First-principles data

bare Cu(111) versus amorphous Al2O3 with 7.2 OH per nm², initial uptake of dichlorobis(cyclopentadienyl)hafnium with no inhibitor, precursor at 10 Pa
functional: transition-state theory on r²SCAN+rVV10 (no better than guessing on published processes)
remark: this method missed its lab check on sticking probabilities; first steps on ideal surfaces, not a film's selectivity; one patch of a glass that a learned potential made; the limits are for a further step that takes 1 s or no time; the slab has a lower form; this approach missed its lab check on selectivity; uptake on Cu(111) may be too high
log10 uptake-rate ratio, Cu(111) over Al2O3, at 150 °C (lower bound): -3.1
log10 uptake-rate ratio, Cu(111) over Al2O3, at 250 °C (lower bound): -5.4
log10 uptake-rate ratio, Cu(111) over Al2O3, at 350 °C (lower bound): -5.3
upper estimate of log10 of the uptake rate on Cu(111) relative to Al2O3 at 150 °C: 0.0
upper estimate of log10 of the uptake rate on Cu(111) relative to Al2O3 at 250 °C: 0.0
upper estimate of log10 of the uptake rate on Cu(111) relative to Al2O3 at 350 °C: -0.3